Cu3In2GaS3Se3 [P31m, No. 157] was studied in PBEsol, where its formation energy from the elements equals -0.4 eV per atom. CrTiHfN3 (chromium titanium hafnium nitride) [I4mm, No. 107] was studied in PBEsol, where its formation energy from the elements equals -1.5 eV per atom. B6N3Sb2P [P31m, No. 157] was studied in PBE+rVV10L (remark: doubtful: it includes the strain energy of another functional's geometry), where its formation energy from the elements equals 0.5 eV per atom. Within PBEsol, CdHfO3 [R3c] is found to have a formation energy from the elements of -2.6 eV per atom. Within PBEsol, CrF3 (chromium fluoride) [R-3c, No. 167] is found to have a formation energy from the elements of -2.6 eV per atom. In experiments on it, the formation enthalpy is -1159 kJ/mol (hexagonal, 298 K). A sheet of PtTe [R-3m] (1 layer) was studied in PBE+D3(BJ), where its formation energy from the elements equals -0.1 eV per atom. Within MACE-MPA-0 (machine-learned potential), a two-dimensional crystal of α-TiCl3 (1-layer slab) (remark: doubtful: it includes the strain energy of another functional's geometry) is found to have a formation energy from the elements of -1.7 eV per atom. Within vdW-DF-cx, HfZr2N3 [Immm] (remark: doubtful: it includes the strain energy of another functional's geometry) is found to have a formation energy from the elements of -2.2 eV per atom. Within PBEsol+D3(BJ), InBiSbAsSeTe5 [Pm, No. 6] (remark: doubtful: it includes the strain energy of another functional's geometry) is found to have a formation energy from the elements of -0.1 eV per atom. Within PBE, ordered Ta0.25Nb0.75AsP [Cm, No. 8] is found to have a formation energy from the elements of -0.6 eV per atom. Al3As2Sb [Imm2, No. 44] was studied in LDA (remark: doubtful: it includes the strain energy of another functional's geometry), where its formation energy from the elements equals -0.3 eV per atom. ordered Pd2Ge0.5Si0.5 [C2/m, No. 12] was studied in PBE (remark: doubtful: it includes the strain energy of another functional's geometry), where its formation energy from the elements equals -0.5 eV per atom. Within LDA, B20 NiSi [P213] (remark: doubtful: it includes the strain energy of another functional's geometry) is found to have a formation energy from the elements of -0.5 eV per atom. As measured, NiSi (Pnma) has a formation enthalpy of -20.6 kcal/mol (298 K). Mn2FeCoPd2Ni10 [I4/mmm, No. 139] was studied in PBEsol, where its formation energy from the elements equals -0.1 eV per atom. Au2In4AgSn3 intermetallic [Amm2, No. 38] was studied in PBEsol, where its formation energy from the elements equals 0.0 eV per atom. ZrSnS4 (zirconium tin sulfide) [P2/m, No. 10] was studied in PET-OMat-S+D3(BJ) (machine-learned potential), where its formation energy from the elements equals -1.0 eV per atom. Within MACE-MPA-0 (machine-learned potential), Ga3Sc2AlN6 (gallium scandium aluminum nitride) [P31m, No. 157] is found to have a formation energy from the elements of -1.0 eV per atom. GaB5Sb5As [Cm] was studied in MACE-MPA-0 (machine-learned potential), where its formation energy from the elements equals 0.3 eV per atom. Within LDA, CoNiSnSi (cobalt nickel tin silicide) [P4mm, No. 99] is found to have a formation energy from the elements of -0.2 eV per atom. Within PBEsol, Zn6Te2S3Se [Pmm2, No. 25] is found to have a formation energy from the elements of -0.6 eV per atom. BiPO4 [Cmcm, No. 63] was studied in WC (remark: doubtful: it includes the strain energy of another functional's geometry), where its formation energy from the elements equals -2.0 eV per atom. As measured, BiPO4 (monoclinic, P21/c) has a formation enthalpy of -1173 kJ/mol. HfZr3N4 [Cmmm] was studied in PBE, where its formation energy from the elements equals -1.8 eV per atom. Within r2SCAN, ordered In0.75Ga0.25Te0.5Se0.5 [P3m1, No. 156] (remark: doubtful: it includes the strain energy of another functional's geometry) is found to have a formation energy from the elements of -0.5 eV per atom. GeSiN2O [Cc, No. 9] was studied in PBE, where its formation energy from the elements equals -1.0 eV per atom. stishovite (SiO2) [P42/mnm, No. 136] was studied in PBEsol, where its formation energy from the elements equals -2.7 eV per atom. Measurements on SiO2 (P42/mnm) find a formation enthalpy of -874.4 kJ/mol, or -3.0207 eV/atom (stishovite, 298 K). Within PET-OMat-S (machine-learned potential), Co2As (cobalt arsenide) [Pnma, No. 62] is found to have a formation energy from the elements of -0.1 eV per atom. When Co2As (phase not stated) is measured, the formation enthalpy is -13.5 kcal/mol (298 K). Within PBE+D3(BJ), ordered Cd0.25Hg0.75I0.5Br1.5 [Pmm2, No. 25] is found to have a formation energy from the elements of -0.7 eV per atom. TaNbN [P3m1] was studied in SevenNet-0 (machine-learned potential), where its formation energy from the elements equals -0.8 eV per atom. Within SevenNet-l3i5+D3(BJ) (machine-learned potential), 4H-SnS2 [P63mc, No. 186] is found to have a formation energy from the elements of -0.5 eV per atom. In the lab, SnS2 (P-3m1) shows a formation enthalpy of -0.577 eV/atom (298 K). Within PBEsol, a two-dimensional crystal of ordered Sn0.75Ge0.25Te0.5S0.5Se is found to have a formation energy from the elements of -0.2 eV per atom. Within SevenNet-0 (machine-learned potential), CoNiGeSi [Pmn21, No. 31] is found to have a formation energy from the elements of -0.4 eV per atom. Within PBE+D3(BJ), a two-dimensional crystal of ZrS2 (zirconium sulfide) [P63/mmc, No. 194] (1-layer slab) is found to have a formation energy from the elements of -1.4 eV per atom.